With r2SCAN, we obtain for monoclinic ordered In<sub>0.5</sub>Al<sub>0.5</sub>P<sub>0.5</sub>As<sub>0.5</sub> (Pm) a lattice constant a of 7.085 Å, a lattice constant b of 4.085 Å and a lattice constant c of 10.02 Å.
With r2SCAN, we obtain for a neutral P vacancy (V<sub>P</sub>) in hexagonal CaCuP (P6<sub>3</sub>/mmc) (calculated in a cell of 24 atoms) a density of states within about 0.4 eV of the Fermi level of 0.297 states/eV per atom.
Calculations on monoclinic La<sub>2</sub>OSe<sub>2</sub> (P2<sub>1</sub>/c) with PBEsol yield a calculated band gap of 2.0 eV.
Calculations on CdZn3SO3 (Pm) with SevenNet-l3i5 (machine-learned potential) yield a volume of 16 Å³ per atom.
With MACE-MPA-0+D3(BJ) (machine-learned potential), we obtain for Sn substituting for Ga in Sc2InGaO6 (R3) (1 in 4) a substitution energy of 0.5 eV.
Calculations on a sheet of CrBr3 (R-3) (3 layers) with LDA yield an electron affinity of 5.2 eV.
With PBEsol, we obtain for trigonal ordered CdS<sub>0.5</sub>Se<sub>0.5</sub> (P3m1) a calculated widest gap near the Fermi level of 0.509 eV and a calculated gap between filled and empty levels of 0.509 eV.
With r2SCAN, we obtain for monoclinic Hf<sub>4</sub>Zr<sub>4</sub>SiCN<sub>6</sub> (P2/m) (remark: doubtful: it includes the strain energy of another functional's geometry) an energy of mixing from Hf2Zr2CN3 and Hf2Zr2SiN3 in the R-3m structure of 107.4 meV/atom.
With PET-MAD-S 1.6 (machine-learned potential), we obtain for Se substituting for As (site 2 of 3) in In2Al3As5 (Cm) (1 in 15) a substitution energy of -0.4 eV.
With PBE, we obtain for monoclinic RbBSe<sub>3</sub> (010) (P2<sub>1</sub>/c) (18.4 Å thick) (remark: doubtful: it includes the strain energy of another functional's geometry) a surface energy of 0.1 J/m².
With r2SCAN, we obtain for trigonal ordered Mg<sub>0.5</sub>Zn<sub>0.5</sub>O (11-20) (P3m1) (4.9 Å thick) a surface energy of 1.4 J/m².
With SevenNet-l3i5 (machine-learned potential), we obtain for Au2AgPd5In2 (Pm) a volume of 18 Å³ per atom.